Computed values

Compound, Space group, Case, Theory, Result
Ti4C3N, R-3m, -, DFT (LDA), net spin moment 0.00 μ_B/atom
Cs2SiAs2, P42/mcm, -, DFT-HSE06, "calculated smallest direct band-gap energy Eg,dir 1.97 eV; calculated fundamental gap including spin–orbit effects 1.55 eV"
ordered CoGe0.5Si0.5 (001), "P2_1, no. 4", spin-paired calculation, DFT-r2SCAN, surface energy σ 1.71 J/m^2
Mn2FeV3O8, "R3m, no. 160", -, BEEF-vdW, max. atomic moment 3.81 μB; magnetisation μ0M 0.07 T; Fermi-level spin polarization magnitude 100 %; energy gain of the FM state over the most stable alternative spin configuration -19 meV per magnetic atom
Ti2Co3Ni3 (112), "Pmmm, no. 47", -, DFT-r2SCAN, surface energy σ 2.49 J/m^2
HfGe2O6, "C2/c, no. 15", -, G0W0 with spin-orbit coupling, calculated band-gap energy 6.95 eV
RuIr3Sn8, "Pm-3m, no. 221", -, DFT-r2SCAN, ΔEf -0.23 eV per atom
Be2GeSiP4, "I-4, no. 82", -, DFT-r2SCAN, density 2.95 g/cm^3; energy relative to the most stable decomposition products 1 meV per atom; cohesive energy 4.11 eV per atom
CuTi11O24, "Immm, no. 71", -, r2SCAN+U, density 4.31 g/cm^3; energy relative to the most stable decomposition products 48 meV per atom; density of states at the Fermi level 0.15 per eV per atom
In2GaAs3, "P3m1, no. 156", -, DFT-r2SCAN, calculated band-gap energy 0.00 eV
CaCd3S4 (310), "Pm-3m, no. 221", -, DFT-r2SCAN, surface energy σ 0.55 J/m^2
zirconium disulfide, "Fd-3m, no. 227", -, r2SCAN+rVV10, average volume per atom 23.4 Å^3/atom
La32BTe23 (100), "I-4, no. 82", -, r2SCAN+rVV10, work function 3.15 eV
NaCuAl2S4, "Pmn2_1, no. 31", -, DFT-r2SCAN, net spin moment 0.00 μ_B/atom
Sr39NdCu15HgO64, "P1, no. 1", -, r2SCAN+U, density 5.57 g/cm^3; energy relative to the most stable decomposition products 51 meV per atom
aluminum(I) oxide, "P-3m1, no. 164", -, r2SCAN+rVV10, average volume per atom 12.2 Å^3/atom